Computed values

crystal  space group  theory  remark  result
Mg$_{2}$ZrBr$_{6}$  P3m1  r2SCAN+rVV10  -  energy to give off solid Br 2.14 eV per atom; mass that the first step gives off as Br 12.9 %
LaTeBr  P4/nmm  r2SCAN+D4  the crystal is unstable  energy to give off solid Br 2.47 eV per atom